Computed values

We ran r2SCAN+rVV10 on an S vacancy with added 2 H near the interface of amorphous HfO2 on monolayer MoS2 (1.5 Å into the monolayer MoS2 from interface 1) (remark: one site in one model; a nearby site is lower; a lower state of another sort isn't counted; a broken-symmetry spin state; its depth differs with its charge; not checked against measurements) and found that its binding energy (positive if bound) relative to 2 separate atoms of interstitial H 0.2 Å into the amorphous HfO2 (Fermi level at the CBM of monolayer MoS2) is 0.07 eV.